Calculated properties

According to r²SCAN+U, Mn₃OF₅ (Cmmm, #65) has an average partial charge on manganese by Bader partitioning of 1.75 e, an average partial charge on oxygen by Bader partitioning of -1.17 e and an average partial charge on fluorine by Bader partitioning of -0.81 e.
At the r²SCAN level, MgAl intermetallic (I4₁/a, #88) shows an average partial charge on magnesium by Bader partitioning of 1.47 e and an average partial charge on aluminum by Bader partitioning of -1.47 e.
According to r²SCAN+rVV10, C₁₂H₁₄N₂O (P1̄, #2) has an average partial charge on carbon by Bader partitioning of 0.23 e, an average partial charge on hydrogen by Bader partitioning of 0.07 e, an average partial charge on oxygen by Bader partitioning of -1.19 e and an average partial charge on nitrogen by Bader partitioning of -1.26 e.
According to r²SCAN, Hf₂Au₈Al intermetallic (Immm, #71) has an average partial charge on hafnium by Bader partitioning of 1.96 e, an average partial charge on gold by Bader partitioning of -0.74 e and an average partial charge on aluminum by Bader partitioning of 1.98 e.
At the r²SCAN level, Mg₅Ag₄Zn₂ intermetallic (P1̄, #2) shows an average partial charge on magnesium by Bader partitioning of 1.50 e, an average partial charge on silver by Bader partitioning of -1.55 e and an average partial charge on zinc by Bader partitioning of -0.65 e.
At the r²SCAN level, CdZr₄(PO₄)₆ (R3̄, #148) shows an average partial charge on cadmium by Bader partitioning of 1.46 e, an average partial charge on zirconium by Bader partitioning of 2.82 e, an average partial charge on phosphorus by Bader partitioning of 3.91 e and an average partial charge on oxygen by Bader partitioning of -1.51 e.
According to r²SCAN, strontium palladium zinc phosphide (Sr₄Pd₅ZnP₆) (Immm, #71) has an average partial charge on strontium by Bader partitioning of 1.41 e, an average partial charge on palladium by Bader partitioning of -0.38 e, an average partial charge on zinc by Bader partitioning of 0.51 e and an average partial charge on phosphorus by Bader partitioning of -0.71 e.
According to r²SCAN, Zr3NiPdAuAl3 (P-6) has an average partial charge on zirconium by Bader partitioning of 1.61 e, an average partial charge on nickel by Bader partitioning of -2.98 e, an average partial charge on palladium by Bader partitioning of -2.58 e, an average partial charge on gold by Bader partitioning of -2.74 e and an average partial charge on aluminum by Bader partitioning of 1.16 e.
According to r²SCAN, Fr₂Au₂Tl intermetallic (C2/c, #15) has an average partial charge on francium by Bader partitioning of 0.70 e, an average partial charge on gold by Bader partitioning of -0.73 e and an average partial charge on thallium by Bader partitioning of 0.08 e.
According to r²SCAN+U, potassium lead plutonium bromide (KPb₂PuBr₈) (P2/m, #10) has an average partial charge on potassium by Bader partitioning of 0.85 e, an average partial charge on lead by Bader partitioning of 1.24 e, an average partial charge on plutonium by Bader partitioning of 1.96 e and an average partial charge on bromine by Bader partitioning of -0.66 e.
At the r²SCAN level, silver gold phosphide (AgAuP₄) (Cmmm, #65) shows an average partial charge on silver by Bader partitioning of 0.24 e, an average partial charge on gold by Bader partitioning of -0.07 e and an average partial charge on phosphorus by Bader partitioning of -0.04 e.
According to r²SCAN+U+rVV10, manganese indium tin iodide (MnIn₂SnI₆) (R3, #146) has an average partial charge on manganese by Bader partitioning of 1.21 e, an average partial charge on indium by Bader partitioning of 0.67 e, an average partial charge on tin by Bader partitioning of 1.00 e and an average partial charge on iodine by Bader partitioning of -0.59 e.
According to r²SCAN, FeCoPt (P63/mmc) has an average partial charge on iron by Bader partitioning of 0.63 e, an average partial charge on cobalt by Bader partitioning of 0.22 e and an average partial charge on platinum by Bader partitioning of -0.85 e.
At the r²SCAN+rVV10 level, RbGeBrF2 (P21/m) shows an average partial charge on rubidium by Bader partitioning of 0.89 e, an average partial charge on germanium by Bader partitioning of 1.31 e, an average partial charge on bromine by Bader partitioning of -0.65 e and an average partial charge on fluorine by Bader partitioning of -0.78 e.
At the r²SCAN+rVV10 level, copper tin telluride (Cu₂SnTe₂) (C2/c, #15) shows an average partial charge on copper by Bader partitioning of 0.15 e, an average partial charge on tin by Bader partitioning of 0.64 e and an average partial charge on tellurium by Bader partitioning of -0.47 e.
According to r²SCAN, lanthanum rhodium zinc antimonide (La₂Rh₄ZnSb₃) (P4̄m2, #115) has an average partial charge on lanthanum by Bader partitioning of 1.60 e, an average partial charge on rhodium by Bader partitioning of -0.84 e, an average partial charge on zinc by Bader partitioning of 0.23 e and an average partial charge on antimony by Bader partitioning of -0.02 e.
According to r²SCAN, LaNiSi (P-6m2) has an average partial charge on lanthanum by Bader partitioning of 1.50 e, an average partial charge on nickel by Bader partitioning of -0.79 e and an average partial charge on silicon by Bader partitioning of -0.71 e.
At the r²SCAN level, Y₃ScZn intermetallic (Cmcm, #63) shows an average partial charge on scandium by Bader partitioning of 0.07 e and an average partial charge on zinc by Bader partitioning of -1.68 e.
According to r²SCAN+rVV10, caesium hexachloroniobate(V) (C2/c, #15) has an average partial charge on cesium by Bader partitioning of 0.89 e, an average partial charge on niobium by Bader partitioning of 2.47 e and an average partial charge on chlorine by Bader partitioning of -0.56 e.
At the r²SCAN+U level, barium vanadium fluoride (BaVF₅) (P2₁2₁2₁, #19) shows an average partial charge on barium by Bader partitioning of 1.77 e, an average partial charge on vanadium by Bader partitioning of 2.10 e and an average partial charge on fluorine by Bader partitioning of -0.77 e.
According to r²SCAN, sodium barium nickel hydride (NaBaNiH₃) (P6₃/mmc, #194) has an average partial charge on sodium by Bader partitioning of 0.81 e, an average partial charge on barium by Bader partitioning of 1.22 e, an average partial charge on nickel by Bader partitioning of -0.23 e and an average partial charge on hydrogen by Bader partitioning of -0.60 e.
At the r²SCAN level, Nb₂W₅Mo₅ intermetallic (C2/m, #12) shows an average partial charge on niobium by Bader partitioning of 0.78 e, an average partial charge on tungsten by Bader partitioning of -0.28 e and an average partial charge on molybdenum by Bader partitioning of -0.03 e.
According to r²SCAN, Sc2MgAu3 (P4/mmm) has an average partial charge on scandium by Bader partitioning of 1.67 e, an average partial charge on magnesium by Bader partitioning of 1.59 e and an average partial charge on gold by Bader partitioning of -1.64 e.
According to r²SCAN+rVV10, cesium thallium indium iodide (Cs₂Tl₃InI₆) (C2/m, #12) has an average partial charge on cesium by Bader partitioning of 0.80 e, an average partial charge on thallium by Bader partitioning of 0.60 e, an average partial charge on indium by Bader partitioning of 0.64 e and an average partial charge on iodine by Bader partitioning of -0.67 e.